{"formula": "triclinic AuGeF6", "sg": "P-1", "case": "Au-197 Mossbauer data", "xc": "r2SCAN+rVV10", "nuclear quadrupole splitting of Au [mm/s]": -2.98, "EFG tensor eigenvalue Vzz for Au [×10²¹ V/m²]": -27.9, "EFG asymmetry parameter η at the Au site": 0.20}